First-principles data

interfacial S in the Ir(111)/Ta-TaN(0001) coincidence interface (Ta-terminated TaN, WC structure type), most energetically favourable site, 1 impurity atom per 1.02 nm², cell matching 16:13, misorientation 13.9°, strain on TaN 2.7%/2.7% by r²SCAN (remark: an idealized interface, with no sites tried inside the TaN) => Bader charge of solute S -0.82 e